ZrSiC₂ (space group No. 186) by optB88-vdW (remark: doubtful: it includes the strain energy of another functional's geometry) -> formation energy from the elements -0.06 eV per atom
Ni₃SO₆ (space group No. 146), FM spin arrangement by r²SCAN (remark: doubtful: it includes the strain energy of another functional's geometry) -> formation energy from the elements -1.01 eV per atom
Li3CaMnP3 (space group R-3) by r²SCAN (remark: doubtful: it includes the strain energy of another functional's geometry) -> formation energy from the elements -0.74 eV per atom
Ni₂IrCuAl₂ (space group No. 115) by TPSS (remark: doubtful: it includes the strain energy of another functional's geometry) -> formation energy from the elements -0.03 eV per atom
Nb₂Ti₃N₅ (space group No. 139) by PBEsol -> formation energy from the elements -1.66 eV per atom
NaKHgTe2 (space group P-4m2) by PET-OMAD-S (machine-learned potential) -> formation energy from the elements -0.44 eV per atom
Bi₂ScTiO₆ (space group No. 87) by MACE-MPA-0 (machine-learned potential) -> formation energy from the elements -2.33 eV per atom
Sc2Mg (space group P63/mmc) by PET-MAD-S 1.6 (machine-learned potential) -> formation energy from the elements 0.05 eV per atom
Li2PtH4 (space group I4/mmm) by r²SCAN (remark: doubtful: it includes the strain energy of another functional's geometry) -> formation energy from the elements -0.49 eV per atom
Hf₄AgCu (space group No. 12) by PBEsol -> formation energy from the elements -0.13 eV per atom
LiNbO₃ (space group No. 33) by LDA (remark: doubtful: it includes the strain energy of another functional's geometry) -> formation energy from the elements -2.89 eV per atom [measured: LiNbO3 (hexagonal, R3c): formation enthalpy -1365.2 kJ/mol (298 K)]
YNi₂P₂ (space group No. 139) by vdW-DF -> formation energy from the elements -0.93 eV per atom
La₂LuInO₆ (space group No. 146) by PBE -> formation energy from the elements -2.89 eV per atom
CdPdO2 (space group Pmna) by SevenNet-0 (machine-learned potential) -> formation energy from the elements -0.73 eV per atom
ZrW₃Si₄ (space group No. 25) by PET-OMat-S (machine-learned potential) (remark: doubtful: it relaxed to a cell whose proportions differ from the given one's by over 8%) -> formation energy from the elements -0.13 eV per atom
Ba2NiVO6 (space group P4/mmm) by LDA (remark: doubtful) -> formation energy from the elements -2.76 eV per atom
SnGe₃Se₈ (space group No. 81) by LDA (remark: doubtful: it relaxed to a cell whose proportions differ from the given one's by over 8%) -> formation energy from the elements -0.19 eV per atom
V₂ZrTiN₄ (space group No. 25) by r²SCAN (remark: doubtful: it includes the strain energy of another functional's geometry) -> formation energy from the elements -1.50 eV per atom
TaNbRe₂ (space group No. 12) by r²SCAN -> formation energy from the elements -0.23 eV per atom
GeBi2Ga2S7 (space group P-3m1) by rVV10 -> formation energy from the elements -0.48 eV per atom
CaAl2ZrO6 (space group P4/mmm) by MACE-MPA-0+D3(BJ) (machine-learned potential) -> formation energy from the elements -3.15 eV per atom
MgFe₄Ag₃O₈ (space group No. 12) by PBE+U -> formation energy from the elements -1.33 eV per atom
ScSbSeTe₂ (space group No. 160) by SevenNet-l3i5 (machine-learned potential) (remark: doubtful: it includes the strain energy of another functional's geometry) -> formation energy from the elements -0.75 eV per atom
Cu₃Ag₃Sn₂ (space group No. 25) by r²SCAN (remark: doubtful: it includes the strain energy of another functional's geometry) -> formation energy from the elements 0.10 eV per atom